DFT results

Bi2EuCa3Sb4 (space group Cm)
functional: HSE
remark: doubtful: it includes the strain energy of another functional's geometry
E_f: -0.78 eV per atom

Ru4NbY3 (space group P4/mmm), (1 1 0) surface, 4.6 Å slab
functional: HISS
work function φ: 2.85 eV

Tl3FrI4 (space group Cmmm), cadmium substitutional on thallium (CdTl) (site 1 of 2), substituted fraction x = 1/12
functional: r²SCAN
total spin moment ms of the cell: 1 μ_B
maximum local spin moment: 0.520 μ_B

Ba4N2BrI (space group C2/m)
functional: SevenNet-0 (machine-learned potential)
volume per atom: 31.4 Å^3/atom

Ba5Sr2 (space group R-3m)
functional: BEEF-vdW
remark: doubtful: it includes the strain energy of another functional's geometry
E_f: 0.00 eV per atom

B3 BeS, bismuth substitutional on beryllium (BiBe), substituted fraction x = 1/16
functional: r²SCAN
length of lattice vector a: 4.976 Å
average bond length at the dopant site (4 nearest neighbors): 2.651 Å
per-atom volume change ΔV/V0: 6.485 %

CaCs2Cl4 (space group I4/mmm)
functional: LAK
computed band-gap energy: 5.50 eV

In2Ir2La (space group I4/mmm)
functional: r2SCAN+SOC
remark: doubtful: it includes the strain energy of another functional's geometry
E_f: -0.56 eV per atom

ZnIrCa4 (space group C2/c), (0 0 1) surface, 5.5 Å slab
functional: GGA-PBEsol
surface energy: 0.48 J/m^2

Cu4RuNb (space group F-43m)
functional: HSE
bulk modulus B0: 197 GPa

Na3As-type Na3P, (10-10) surface, 4.3 Å slab
functional: DFT-LDA
remark: doubtful: it includes the strain energy of another functional's geometry
surface energy: 0.51 J/m^2

GaMn2V (space group Fm-3m), (1 1 0) surface, 4.1 Å slab
functional: r²SCAN
remark: doubtful
mean nearest-neighbour (NN) spacing: 2.597 Å
z_max − z_min of the slab's atomic positions: 2.437 Å
shortest nearest-neighbor distance: 2.580 Å

AuNaC2 (space group P4/mmm), (1 1 0) surface, 7.9 Å slab
functional: r²SCAN
electron affinity (EA): 3.83 eV

Au5AgLa2Ca (space group Amm2)
functional: r²SCAN
ρ: 10.85 g/cm3
mean nearest-neighbour (NN) spacing: 2.885 Å
length of lattice vector a: 3.700 Å
b: 14.40 Å
unit cell dimension c: 8.102 Å
Ag–neighbour distance averaged over the 3 closest atoms: 2.694 Å

GaIn3NAs3 (space group Cm), (0 1 0) surface, 6.0 Å slab
functional: HSE
computed lowest direct bandgap: 1.356 eV

GaFeMn2 (space group P4/mmm), neutral manganese on the gallium site (MnGa), 32-site supercell, all Δμ = 0 relative to the elemental phases
functional: GGA-PBEsol
remark: doubtful
formation energy E_f: 0.46 eV